Computed values

[rev-vdW-DF2] reaction Mo(CH2CHCH2)Cp(CO)2* → Mo(CH2CHCH)Cp(CO)2* + H* on Mo(110) precovered with 2.9 CH2CHCH2 per nm², slab area 1.75 × 10⁻¹⁴ cm² per cell (remark: this method missed its lab check on clean surfaces' barriers; the layer rearranges into a higher form than its reference, and a lower one may exist; an adsorbed state may be short-lived; the search may have missed a lower arrangement of the layer; only an estimate, as no saddle converged): activation barrier relative to the adsorbed reactant = 0.27 eV
[transition-state theory on rev-vdW-DF2//r2SCAN+rVV10] clean Pt(111), reaction MoCl5 → MoCl4* + Cl* at a full inhibitor layer of 3-hexyne (bound by hexyne → C6H9* + ½ H2; 3.0 per nm²), 1.67 nm² supercell, gas pressure 10 Pa (remark: not checked against measurements; a surface atom is drawn up, over an unknown barrier; an unconfirmed saddle; each molecule is taken to wait as the bound ion; with estimated vibrations): base-10 logarithm of the reverse rate coefficient in s⁻¹ at 400 °C = 10.0
[HISS] interstitial-type H defect near the interface of a monoclinic HfO2(001) layer on non-crystalline SiO2, 0.5 Å into the amorphous SiO2 from interface 1, bonded to 1 O at charge +1, bonded to 2 Hf at charge -1, Fermi level at the VBM of monoclinic HfO2, against H2 molecules (remark: one site in one model; not checked against measurements): formation energy (q = +1) = -4.47 eV
[harmonic transition-state theory on rev-vdW-DF2] reaction Al(C2H5)2(dmap)* → Al(C2H5)2* + dmap* on Al-terminated θ-CuAl2(001), dmap: 1-dimethylamino-2-propoxide (remark: this method missed its lab check on barriers; the barrier may be too low, as DFT didn't follow the whole path; the barrier may be far too high, as the path may not begin at the reactant's lowest pose; an earlier saddle may be higher): log10(kf/s⁻¹) at 200 °C = -1.2, log10(kf/s⁻¹) at 300 °C = 1.3, log10(kf/s⁻¹) at 400 °C = 3.0, log10 of the reverse rate constant in s⁻¹ at 300 °C, per site at unit coverages = 2.7, common logarithm of the reaction probability per molecule striking the surface from the gas at 300 °C = -2.3
[rev-vdW-DF2] clean Ru(0001), band of the in-plane vibration of H bonded to three Ru (the higher in wavenumber of 2 such; one mode per cell) at the reacting site after the step NH3 → NH2* + H* (NH3 dissociates at a bond to H), computational cell 1.0 nm² in area (remark: such values missed their lab check in r2SCAN+rVV10; the product may have lower forms): harmonic vibrational frequency = 823 cm^-1
[LDA on r2SCAN+rVV10 geometries] tetragonal BaTiO3(001) film (space group P4mm) between two short-circuited RuO2-terminated SrRuO3(001) electrodes, film: 25 cation layers, termination: BaO, electrodes: SrRuO3 (cubic perovskite) strained to the film, model: abrupt single-domain (remark: the same calculation in HSE06 missed its lab check; sensitive to spin; a band edge is near the Fermi level in r2SCAN+rVV10, so carriers may spill into the film): Φn (P pointing away from the interface) = 0.79 eV, Schottky barrier for electrons ΦBn (P toward the contact) = -0.02 eV, hole Schottky barrier height with polarization pointing away from the interface = 0.97 eV, Schottky barrier for holes ΦBp (P toward the contact) = 1.78 eV
[r2SCAN with half a core hole] amorphous phase of In-Ga-Zn-O with 10:1:1 cation stoichiometry, O atom (neighbours Ga at 1.88 Å (which has 4 O), In at 2.09 Å (5 O), In at 2.18 Å (5 O), In at 2.58 Å (6 O); 2.48 Å from the defect) at an O vacancy (charge +2; the missing O was bonded to 3 In; nearest metals In at 2.3 Å, In at 2.3 Å, In at 2.5 Å, In at 3.1 Å and In at 3.2 Å) (remark: such values missed their lab check; a learned potential made the glass): defect-induced shift of the same atom's O K-edge onset = -0.26 eV, O K-edge XAS centroid shift vs. the same atom in the defect-free structure = 0.00 eV
[r2SCAN+rVV10] a free-standing (0001) film of 4 cation layers cut from hexagonal (P-3m1) La2O3, indexed on a 3.9 × 3.9 × 6.1 Å cell, bare (remark: not checked against measurements; the k-mesh can miss a band edge): E_vac − E_VBM averaged over both surfaces = 5.76 eV, mean of the top- and bottom-surface EAs = 1.27 eV, calculated VBM–CBM gap (counting any surface states) = 4.49 eV
[DFT-r2SCAN] indium gallium zinc oxide (InGaZnO4) (P2/m, No. 10), selenium dopant on an oxygen site, row-ordered Ga/Zn, charge state +2, at the O site coordinated by 2 Ga (1.90 Å) and 2 Zn (1.99–2.34 Å) (remark: such values missed their lab check): ΔEB(O 1s) w.r.t. perfect bulk (initial-state approx., 1 atom, 1.8 Å from defect center) = 2.06 eV, initial-state contribution to the O 1s XPS binding-energy shift from the pristine crystal, averaged over 2 atoms 2.9 Å from the defect centre = 0.47 eV, mean initial-state O 1s binding energy shift from the pristine crystal for 2 atoms at 3.1 Å from the defect centre, 3rd highest in value of 3 inequivalent sets there = 0.49 eV, initial-state chemical shift of the oxygen 1s binding energy with respect to the defect-free host, averaged over 2 atoms 3.1 Å from the defect centre (2nd of 3 environments at that distance in descending order of value) = 0.86 eV, O 1s binding energy shift from the defect-free crystal in the initial-state approximation, for one atom 3.1 Å from the defect centre (highest value of 3 site types at this distance) = 1.30 eV, ΔEB(O 1s) w.r.t. perfect bulk (initial-state approx., 1 atom, 3.4 Å from defect center) = 0.59 eV
[optB86b-vdW on r2SCAN geometries] tantalum(IV) carbide (TaC) (Fm-3m, No. 225), copper interstitial (remark: not checked against measurements): solution energy of Cu relative to bulk Cu = 6.40 eV
[DFT-r2SCAN] W at the coincidence boundary between Mo (110) and 3C-SiC (111) terminated by Si, Mo-site substitutional solute 3.1 Å off the interface plane, 1 solute per 0.84 nm², 6:5 surface-cell ratio, 19.5° in-plane rotation, SiC under 2.3% and 0.2% strain (remark: not checked against measurements; an idealized interface, with no sites tried inside the SiC): segregation energy relative to a substitutional site in bulk Mo (negative = favorable segregation) = 0.00 eV
[PBE0-D3(BJ) on r2SCAN+rVV10 geometries] SiBCN glass (H atomic fraction 8%, model stoichiometry Si28B24N54C8H10), reaction Si-C + NH3 → Si-NH2 + H-C of one molecule with one Si-C bond, at one 1.77 Å bond picked for a low transition state and for a low product, with the attacked Si bonded to 2 N and 1 C, and the leaving C to 1 B and 2 Si at angles of 110° and 117° to the bond (remark: the glass is a bond-switching model; this glass's gap and easiest reactions may be those of defects): calculated electronic gap of the cell at k = 0 before the gas molecule enters = 4.09 eV, calculated reactant-state energy gap of the cell at the Gamma point (molecule alongside) = 4.01 eV